rev-vdW-DF2 predicts that the reaction W(C6H6)2(g) + 5 SiH2Cl2(g) → WSi2(s) + 3 SiCl2(g) + 6 C2H2(g) + 3 H2(g) + 4 HCl(g) (remark: this method missed its lab check, putting depositions too far uphill) has a reaction energy (electronic) of 17.78 eV, a ΔG_rxn (200 °C, each gas at 1 bar) of 9.66 eV, a ΔG_rxn (300 °C, each gas at 1 bar) of 8.14 eV and a ΔG_rxn (400 °C, each gas at 1 bar) of 6.61 eV.

GGA-PBEsol gives ZrO2 (polar orthorhombic Pca2₁) doped with Mg on 3.12% of the cation sublattice and charge-balanced by vacancies on 1.56% of O sites ((001) thin film under -2% epitaxial strain, equal biaxial, one Zr31MgO63 SQS supercell, single-domain, Cartesian 1 along the longest lattice vector of the polar cell, 3 along +P with fluorite as the zero of polarization) (remark: not checked against measurements) an elastic tensor component C11 of 409 GPa, an elastic tensor component C22 of 371 GPa, an elastic tensor component C33 of 393 GPa, an elastic tensor component C23 of 145 GPa, an elastic tensor component C13 of 134 GPa and an elastic tensor component C12 of 189 GPa.

ωB97X-D3(BJ) gives gaseous Rh(SiH3) (name: (silyl)rhodium) a ZPE correction of 0.654 eV, a harmonic frequency of the softest vibrational mode of 331 cm⁻¹ and a highest harmonic vibrational frequency of 2188 cm⁻¹.

rev-vdW-DF2//r2SCAN+rVV10 predicts that the reaction Hf(MeCp)2Me(OMe) → Hf(MeCp)2(OMe)* + Me* (Hf(MeCp)2Me(OMe) = methoxo(methyl)bis(methylcyclopentadienyl)hafnium) on Cu native-oxide surrogate, Cu2O(100) with 5.6 bridging OH per square nanometer (supercell area of 1.43 nm²) (remark: not checked against measurements) has an E(adsorbed products) − E(separated reactants) of -1.17 eV.

r²SCAN predicts that phosphorus-doped germanium (Fd-3m) with a substitutional dopant concentration of 8.1×10²⁰ cm⁻³ (1.85 at.%) (periodically repeated neutral dopants, lattice constants fixed at the undoped r2SCAN values, no SOC, L-point conduction band edge) (remark: not checked against measurements) has an electron–dopant scattering potential (rms matrix element × cell volume) for states 0.64 Å⁻¹ apart and 0.25 eV from the band edge of 65 eV Å³.

r²SCAN gives an O atom (bonded to 1 In and 2 Ga; 2.88 Å from the defect) at an O vacancy (charge +2; the missing O was bonded to 2 In and 1 Ga; nearest metals Ga at 2.1 Å, In at 2.5 Å, In at 2.5 Å, Ga at 2.6 Å and Ga at 3.3 Å) in InGaZnO4 (amorphous) (remark: such values missed their lab check; a learned potential made the glass) a nuclear quadrupole coupling constant C_Q of ¹⁷O of 4.25 MHz and an EFG asymmetry parameter η of 0.32.

r2SCAN-D4//ωB97X-D3(BJ) predicts that dissociative electron attachment to gas-phase AlH(SH) producing AlH⁻ and SH (remark: not checked against measurements) has a 0 K thermochemical limit for the reaction of 2.51 eV.

r2SCAN ΔSCF predicts that scandium substituting for hafnium in ordered Hf0.5Zr0.5O2 (Pc, #7) (polar orthorhombic phase, Hf and Zr in alternate (001) planes, charge -1, atom: Hf with 7 O at 2.05 to 2.26 Å, 3.5 Å from the defect) (remark: such values missed their lab check, which had only other elements; the frozen core may make Hf's shifts 10 to 20% too large) has a Hf 4f BE shift vs. pristine crystal of -0.20 eV, a Hf 4f BE shift due to initial-state effects, relative to the perfect lattice of -0.21 eV and a final-state contribution to the Hf 4f core-level shift relative to the perfect crystal of 0.01 eV.

harmonic transition-state theory on rev-vdW-DF2 predicts that the reaction SiI2CH2CHCH2* → SiICH2CHCH2* + I* on Si-terminated IrSi(011) (axes b < a < c) (remark: this method missed its lab check on barriers; the saddle has no imaginary mode on a rigid slab) has a base-10 logarithm of the forward reaction rate constant in s⁻¹ at 200 °C of 11.4, a base-10 logarithm of the forward reaction rate constant in s⁻¹ at 300 °C of 11.6, a base-10 logarithm of the forward reaction rate constant in s⁻¹ at 400 °C of 11.7 and a log10 of the reverse rate constant in s⁻¹ at 300 °C, per site at unit coverages of 6.2.

transition-state theory on optB88-vdW//r2SCAN+rVV10 gives the reaction MoO2Cl2 → MoOCl2* + O* at a full inhibitor layer of 3-hexyne (bound by hexyne → C6H9* + ½ H2; 3.3 per nm²) on clean Mo(110) (supercell area 1.54 nm², p_gas = 10 Pa) (remark: not checked against measurements; from a constrained structure, not a true saddle; the adsorbed precursor is ionized, so this holds only at about one per cell; the top may be a constrained point on the way into the layer; with estimated vibrations) a log10 of the first-order rate constant for reaction of the adsorbed species, in s⁻¹, at 400 °C of 3.8.

scalar-relativistic r2SCAN predicts that a single gas-phase pair of neutral Ar and Ni atoms (pair potential normalized to the Coulomb repulsion of the bare nuclei, lowest electronic state obtained) (remark: not checked against measurements) has a screening function Φ(R = 1.8 Å) of 0.000381, a screening function Φ(R = 2 Å) of 0.000192, a screening function Φ(R = 2.2 Å) of 8.49e-05, a screening function Φ(R = 2.4 Å) of 4.07e-05, a screening function Φ(R = 2.6 Å) of 2.09e-05 and a screening function Φ(R = 2.8 Å) of 1.01e-05.

RPBE//r2SCAN+rVV10 predicts that the etch step Cl2(g) → 2 Cl (each on 3 Ta) (Cl2 breaking its Cl-Cl bond) on bare Ta(110) (1.23 nm² cell) (remark: not checked against measurements) has a product energy with respect to the separated reactants of -5.69 eV.

HSE06 on r2SCAN geometries predicts that an H atom (neighbours Ga at 1.60 Å (which has 3 O), In at 1.92 Å (5 O); nearest O at 2.37 and 2.51 Å) at interstitial H (charge -1; as H on metal; nearest metals Ga at 1.6 Å, In at 1.9 Å, Ga at 2.7 Å, In at 2.9 Å and Ga at 3.0 Å) in amorphous In-Ga oxide (In:Ga = 1:1) (remark: such values missed their lab check, which had only other elements; a learned potential made the glass; usually not the lowest form at this charge) has a C_Q(²H) of 0.104 MHz and an EFG asymmetry parameter η of 0.02.

a collision-limit estimate on r2SCAN-D4//PBE0-D3(BJ) gives the gas-phase reaction HfCp2(OH)2 → HfCp2(OH) + OH (remark: not checked against measurements) a log10 of the upper-bound first-order rate constant (s⁻¹) in the high-pressure limit at 200 °C of -31.6, a log10 of the upper-bound first-order rate constant (s⁻¹) in the high-pressure limit at 300 °C of -22.9 and a log10 of the upper-bound first-order rate constant (s⁻¹) in the high-pressure limit at 400 °C of -16.7.

scalar-relativistic Hartree-Fock predicts that an isolated pair of neutral V and Ag atoms (lowest electronic state found, relative to the separate atoms) (remark: not checked against measurements) has a V(r = 2 Å) of 2.641 eV, a V(r = 2.2 Å) of 0.982 eV and a V(r = 2.4 Å) of 0.147 eV.

r2SCAN-D4/SMD//B3LYP-D4 predicts that Si-Ge bond breaking by H2O, with assistance from H3PO4, in the water-solvated SiH2(GeH3)-GeH3 cluster model of SiGe (3 extra explicit H2O, [etchant] = 1 M, direct route, no adduct) (remark: this method missed its lab check) has a reactant-complex free energy at 25 °C, referenced to the free reactants of 27.6 kJ mol⁻¹, a G_rel of the first TS (Si-O forming, Si-Ge breaking) at 25 °C, referenced to the free reactants of 131.1 kJ mol⁻¹, a G_rel of the 2nd TS (3 H transfers, T = 25 °C, zero at isolated reactants) of 122.6 kJ mol⁻¹ and a ΔG(separated reactants → product complex) at 25 °C of -15.2 kJ mol⁻¹.